optB88-vdW//r2SCAN+rVV10 run on TiN(100) (clean surface), reaction MoO2Cl2 → MoO2Cl2* (between the inhibitors) at a full inhibitor layer of butanoic acid (bound by nPrCOOH → C4H7O2* + ½ H2; 5.6 per nm²), less one molecule per cell,, 1.78 nm² of surface per supercell (remark: not checked against measurements; the adsorbed precursor is ionized, so this holds only at about one per cell; the top may be a constrained point on the way into the layer) finished: activation barrier (from the adsorbed state) = 0.17 eV
transition-state theory on ωB97M-V//r2SCAN+rVV10 run on amorphous HfO₂ with 6.7 OH/nm² after Ru(chd)(CO)₃ → Ru(chd)(CO)₂* + CO, reaction Ru(chd)(CO)2* + H2 → Ru(chd)(CO)2(H2) (which leaves the surface), surface cell area 1.19 nm², p = 10 Pa (remark: not checked against measurements; one patch of a glass that a learned potential made) finished: log10 of the net rate per site in s⁻¹, ignoring competing reactions (150 °C) = -2.0, log10 of the net rate per site in s⁻¹, ignoring competing reactions (250 °C) = -0.7, log10 of the net rate per site in s⁻¹, ignoring competing reactions (350 °C) = 0.1, log10 of the net rate per site in s⁻¹, ignoring competing reactions (450 °C) = 0.7
transition-state theory on r2SCAN+rVV10 run on pristine Ru(0001), H2O adsorbed on a full inhibitor layer of 1,3-dimethylimidazol-2-ylidene (bound by IMe → C5H7N2* + ½ H2; 3.8 per nm²), surface cell area 1.57 nm², p = 10 Pa (remark: this method missed its lab check on layers' densities and losses; may be too slow, as its settled product isn't used) finished: log10 of the equilibrium fractional coverage by the intact molecule, ignoring reactions (250 °C) = -6.4
rev-vdW-DF2//r2SCAN+rVV10 run on amorphous SiO2 with 4.1 OH per nm², reaction O-H* + Ru(EtCp)(NC4H4) → O-Ru(EtCp)* + pyrrole (Ru(EtCp)(NC4H4) = (ethylcyclopentadienyl)(pyrrolyl)ruthenium) at a full inhibitor layer of (dimethylamino)trimethylsilane (bound by SiMe3(NMe2) + H* → SiC3H9* + C2H7N; 2.8 per nm²), 1.45 nm² cell (remark: not checked against measurements; one patch of a glass that a learned potential made; the slab has a lower form) finished: transition-state energy (relative to the separated reactants) = 0.24 eV, activation barrier (from the adsorbed state) = 0.78 eV, shift of the transition-state energy by the inhibitor (inhibited less uninhibited surface, each at its best site) = 0.66 eV, reaction energy (from the separated reactants to the separated products) = 1.23 eV